DFT results

## monoclinic MgNiS4 (space group P2_1/c)
r2SCAN meta-GGA results
mean atomic volume: 17.1 Å^3/atom

## Li2Pd2Sn (space group R3m), compare: mixture
DFT (PBEsol) results
V_PBEsol: 15.06 Å^3/atom
PBEsol formation enthalpy ΔHf at 0 K: -0.575 eV per atom

## Cs2Ag2ZrTe4 (space group P42/mcm)
r2SCAN meta-GGA results
formation energy per atom: -0.96 eV per atom

## hexagonal GdInMg (space group P6_3/mmc)
r2SCAN meta-GGA results
calculated density: 6.44 g/cm³
energy relative to competing phases: 19 meV atom⁻¹
E_coh: 3.18 eV per atom
density of states at the Fermi energy: 0.49 per eV per atom